Simulation summary

Crystal & Space group & Case & experiment & Method & Remark & Result \\
\hline
rhombohedral Ge$_{3}$S$_{2}$SeTe$_{3}$ & R3, rhombohedral & - & - & HSE06 & doubtful: it includes the strain energy of another functional's geometry & enthalpy of formation 0.06 eV/atom \\
trigonal Zn$_{2}$Ni$_{2}$MoTi & P$\bar{3}$m1, trigonal & - & - & HSE06 & - & incompressibility 176 GPa \\
hexagonal WC & - & +3% (11$\bar{2}$0) biaxial strain, out-of-plane dimension fixed & - & HSE06 & - & min. optical phonon freq. at Γ (imag. as negative) 483.7 cm^-1 \\
tetragonal Mg$_{4}$SSe$_{2}$Te & P$\bar{4}$m2, tetragonal & - & - & r2SCAN+rVV10 & - & conduction-band effective mass 0.23 m_0 \\
MgO & Fm-3m & - & a = 4.212 Å (NaCl type, 298 K, fine powder, X-ray diffraction), density 3.58 g/cm³ (magnesia) & r²SCAN & - & a-axis length 4.195 Å; volumetric mass density 3.627 g/cm³; average distance from each atom to its closest neighbor 2.097 Å; average distance d$_{avg}$ from O to the 6 nearest atoms 2.097 Å \\
orthorhombic Ga$_{2}$YLa & Amm2, orthorhombic & - & - & PBEsol & without LO-TO splitting & highest-frequency Γ mode without LO–TO splitting 202 cm^-1 \\
monoclinic Au$_{2}$LiNaF$_{8}$ & C2/m, monoclinic & +3.6% (001) biaxial strain, out-of-plane dimension fixed & - & PBEsol & without LO-TO splitting & highest-frequency Γ mode without LO–TO splitting 585 cm^-1 \\
spinel Ga$_{2}$CdO$_{4}$ & Fd$\bar{3}$m, cubic & - & - & HSE06+BSE & - & index of refraction at 589 nm (excitons included) 2.117 \\
orthorhombic ZnMo$_{2}$Ti$_{3}$ & Cmmm, orthorhombic & - & - & HSE06 & - & calculated band gap 0.00 eV \\
Mn3FeAl6 & Amm2 & - & - & PET-OMat-S (machine-learned potential) & - & enthalpy of formation -0.25 eV/atom \\
TiTa2Ru & Immm & - & - & PBEsol & - & incompressibility 215 GPa \\
tetragonal CrBa$_{2}$O$_{4}$ & I4/mmm, tetragonal & - & - & r²SCAN & - & enthalpy of formation -2.70 eV/atom \\
orthorhombic ZrCl$_{3}$Br & Pmn2$_{1}$, orthorhombic & at the lattice parameters of SnCl$_{3}$Br & - & MACE-MPA-0+D3(BJ) (machine-learned potential) & - & min. optical phonon freq. at Γ (imag. as negative) 32.43 cm^-1 \\
trigonal Ni$_{9}$FeMn$_{2}$ & P$\bar{3}$m1, trigonal & - & - & PBEsol+SOC & - & net spin moment 1.22 Bohr magnetons per atom \\
tetragonal GaIn$_{2}$P$_{3}$ & I$\bar{4}$m2, tetragonal & at a pressure of 2 GPa & - & r²SCAN & - & average volume per atom 23.2 A^3/atom \\
orthorhombic Be$_{3}$CdS$_{3}$Se & Pmm2, orthorhombic & under uniaxial strain of -1.5% in the [100] direction & - & LDA & - & average volume per atom 16.5 A^3/atom \\
CaRu3SnGe & P-6m2 & - & - & HSE06 & - & net spin moment 0.33 Bohr magnetons per atom \\
tetragonal HgMg$_{2}$N$_{2}$ & I4/mmm, tetragonal & - & - & rev-vdW-DF2 & - & near-Fermi-level density of states (DOS, window half-width ≈ 0.2 eV) 0.211 states/eV per atom \\
cubic perovskite HgCsCl$_{3}$ & - & - & - & r²SCAN & - & min. optical phonon freq. at Γ (imag. as negative) 38.58 cm^-1 \\
orthorhombic ZnHg$_{3}$SeTe$_{3}$ & Pmm2, orthorhombic & (001) plane strained biaxially by +0.8% & - & r2SCAN+D4 & - & calculated band gap 0.00 eV \\
L12 NiPt3 & Pm-3m & - & - & r²SCAN & - & average volume per atom 14.3 A^3/atom \\
Mg4HgO5 & I4/m & - & - & r²SCAN & - & conduction-band effective mass 0.32 m_0 \\
tetragonal Au$_{2}$CoSc$_{3}$ & P4/mmm, tetragonal & - & - & HSE06 & - & calculated band gap 0.00 eV \\
zinc-blende ZnSe & F$\bar{4}$3m, cubic & uniaxially strained by +4.5% along [110], zero transverse strain & ZnSe (F-43m): band gap 2.7 eV (p-type) & HSEsol & - & calculated minimum direct band gap 1.971 eV \\